formula & symmetry & system & functional & remark & smallest-magnitude principal value of the ⁸⁹Y hyperfine tensor [MHz] & ⁸⁹Y principal hyperfine coupling constant (intermediate in magnitude) [MHz] & ⁸⁹Y principal hyperfine coupling constant (largest in magnitude) [MHz] \\
\hline
cubic O3Y2 & Ia-3 & interstitial O paired with an Al substitutional on Y, charge +1, spin 1/2, on the Y site with 6 O at a mean 2.28 Å, about C1 symmetry, nucleus: Y with 7 O at 2.23 to 2.51 Å, 2.25 Å from the atom with the most spin & HSE06 & this charge is never the stable one; the isotropic part lacks core polarization & 5.65 & 5.83 & 6.53 \\